DFT results

We ran r2SCAN meta-GGA on SrIrInSn (R3m, No. 160) and found that its formation energy is -0.49 eV/atom.
When TaFe4In (F-43m) is calculated with r2SCAN meta-GGA, the absorption of a small sphere in water (400 to 700 nm) is 13 μm²/μm³ and the absorption of a small sphere in water (700 to 1350 nm) is 4.2 μm²/μm³.
When Ba₂AgO₂Cl₂ (I4/mmm, No. 139) is calculated with r2SCAN meta-GGA, the reflectance (450 nm) is 6 %, the reflectance (550 nm) is 15 %, the reflectance (633 nm) is 10 % and the reflectance (650 nm) is 9 %.
We ran r²SCAN+U on KNiAsO₄·H₂O (Pmn2₁, No. 31) and found that its theoretical band gap is 4.04 eV.
We ran HSE06 hybrid DFT on C₄H₄CdN₁₀ (Pbcn, No. 60) and found that its theoretical band gap is 1.76 eV.
When MoNi₅Pt₆ (Immm, No. 71) is calculated with r2SCAN meta-GGA, the formation energy is -0.18 eV/atom.
When TiFe₃ (Cmcm, No. 63) is calculated with r2SCAN meta-GGA, the site moments (Ti) is -0.98 μB.
When AgInGaBi (F-43m) is calculated with r2SCAN meta-GGA, the nearest neighbours (Ag–Bi) is 3.14 Å, the nearest neighbours (Ag–In) is 3.14 Å and the nearest neighbours (In–Ga) is 3.14 Å.
We ran r2SCAN meta-GGA on Mg3Rh3Zn (Cmmm) and found that its reflectance (450 nm) is 49 %, its reflectance (550 nm) is 51 %, its reflectance (633 nm) is 54 % and its reflectance (650 nm) is 55 %.
When CdAsCl (P21/m) is calculated with r²SCAN+rVV10, the electrons per atom (filled shells, Cl 3p) is 5.7 and the band centre from the valence band top (filled shells, Cl 3p) is -4.08 eV.
When TiRu₃O₈ (Immm, No. 71) is calculated with r2SCAN meta-GGA, the mean Bader basin volume (Ti) is 6.9 Å³, the mean Bader basin volume (Ru) is 10.5 Å³ and the mean Bader basin volume (O) is 11.0 Å³.
We ran r2SCAN meta-GGA on CeEr3S6 (P21/m) and found that its volume is 23.3 Å³/atom.
We ran r2SCAN meta-GGA on strontium gallium tantalate (Sr₂GaTaO₆) (Fm-3m, No. 225) and found that its field gradient Vzz (Sr) is 0.00 ×10²¹ V/m², its field gradient Vzz (Ga) is 0.00 ×10²¹ V/m², its field gradient Vzz (Ta) is 0.00 ×10²¹ V/m², its field gradient Vzz (O) is 3.39 ×10²¹ V/m², its field gradient's asymmetry (O) is 0.00 and its quadrupole coupling size (O) is 2.10 MHz.
We ran r2SCAN meta-GGA on the Mössbauer signal from 119Sn nuclei in CuScSnS₃ (Cmcm, No. 63) and found that its isomer shift against CaSnO3 or SnO2 (Sn) is 4.05 mm/s, its quadrupole splitting (Sn) is -0.38 mm/s, its field gradient Vzz (Sn) is 4.08 ×10²¹ V/m² and its field gradient's asymmetry (Sn) is 0.84.
We ran r2SCAN meta-GGA on Mn₅Co₆Ru (Cmmm, No. 65) and found that its plasma frequency is 3.28 eV, its rms Fermi velocity is 2.63 ×10⁵ m/s, its resistivity times mean free path is 13.6 ×10⁻¹⁶ Ω m², its lowest plasma frequency is 3.17 eV, its highest plasma frequency is 3.44 eV and its resistivity times mean free path along best axis is 12.2 ×10⁻¹⁶ Ω m².
When K7O2BrCl2 (I4/mmm) is calculated with r²SCAN+rVV10 shifted to the HSE06 gap, the theoretical onset above band gap is 0.15 eV, the onset of direct absorption at 10 per μm is 5.83 eV, the direct absorption at 589 nm is 0.00 per μm and the efficiency of an ideal solar cell 0.5 μm thick by direct absorption is 14.3 %.
When Mg₃Pd₁₂Bi (P4/mmm, No. 123) is calculated with r2SCAN meta-GGA, the states at the Fermi level per eV per atom of its element (Pd 4d) is 0.76, the states at the Fermi level per eV per atom of its element (Bi 6s) is 0.019 and the states at the Fermi level per eV per atom of its element (Bi 6p) is 0.25.
We ran r2SCAN meta-GGA on Sc₂CoCu (P4/mmm, No. 123) and found that its interband ε2 (0.5 eV) is 34, its interband ε2 (0.75 eV) is 18, its interband ε2 (1 eV) is 12, its interband ε2 (1.25 eV) is 10, its interband ε2 (1.5 eV) is 11 and its interband ε2 (2 eV) is 13.
We ran r2SCAN meta-GGA on Hf3Zr2As2 (C2/m) and found that its mean Bader charge (Hf) is 0.57 e, its mean Bader charge (Zr) is 1.03 e and its mean Bader charge (As) is -1.88 e.
We ran r²SCAN+U+rVV10 on RbTlVI₆ (P312, No. 149) and found that its mean Bader basin volume (Rb) is 30.2 Å³, its mean Bader basin volume (Tl) is 22.8 Å³, its mean Bader basin volume (V) is 13.0 Å³ and its mean Bader basin volume (I) is 50.9 Å³.
We ran r²SCAN+U+rVV10 on Rb2CoBr4 (Pnma) and found that its electrons per atom (filled shells, Rb 4p) is 6.0, its band centre from the valence band top (filled shells, Rb 4p) is -9.38 eV, its electrons per atom (filled shells, Co 3d) is 7.3, its band centre from the valence band top (filled shells, Co 3d) is -3.00 eV, its electrons per atom (filled shells, Br 4p) is 5.7 and its band centre from the valence band top (filled shells, Br 4p) is -1.31 eV.
We ran r2SCAN meta-GGA on Nb₄BSe₅ (C2/m, No. 12) and found that its mean interband ε2 from 800 to 2500 nm is 12.
When copper germanium sulfide (Cu₂GeS₃) (Cmc2₁, No. 36) is calculated with r2SCAN meta-GGA, the band centre from the valence band top (filled shells, S 3p) is -4.47 eV.
When Ti₃PdO (Pm-3m, No. 221) is calculated with r2SCAN meta-GGA, the plasma frequency is 3.56 eV, the rms Fermi velocity is 2.99 ×10⁵ m/s, the resistivity times mean free path is 13.6 ×10⁻¹⁶ Ω m² and the spin polarisation of current is -18 %.
When SmTiGe (P4/nmm, No. 129) is calculated with r2SCAN meta-GGA, the interband ε2 (3 eV) is 11 and the interband ε2 (5 eV) is 8.9.
We ran r2SCAN meta-GGA on LuCuSeS (P3m1) and found that its nearest neighbours (Cu–S) is 2.27 Å, its nearest neighbours (Cu–Se) is 2.44 Å and its nearest neighbours (Lu–S) is 2.64 Å.
When Sr₂CaMgSe₄ (P2/m, No. 10) is calculated with r²SCAN+rVV10, the distance to the next valence band is 0.01 eV.
We ran r2SCAN meta-GGA on RhSbP (P2₁/c, No. 14) and found that its distance to the next valence band is 0.00 eV.
We ran r²SCAN+rVV10 on K2CaSn2S4 (C2/m) and found that its formation energy is -1.25 eV/atom.
When Ba3CaRh2O9 (P-3m1) is calculated with r2SCAN meta-GGA, the magnetisation is 0.22 T and the spin polarisation at Fermi level is -100 %.
We ran r2SCAN meta-GGA on AcRuSiH (P4/nmm) and found that its absorption of a small sphere in water (400 to 700 nm) is 17 μm²/μm³ and its absorption of a small sphere in water (700 to 1350 nm) is 7.9 μm²/μm³.
We ran r2SCAN meta-GGA on Li₄Sc₃NpSe₈ (R-3m, No. 166) and found that its mean Bader basin volume (Li) is 4.0 Å³, its mean Bader basin volume (Sc) is 10.9 Å³, its mean Bader basin volume (Np) is 20.7 Å³ and its mean Bader basin volume (Se) is 34.6 Å³.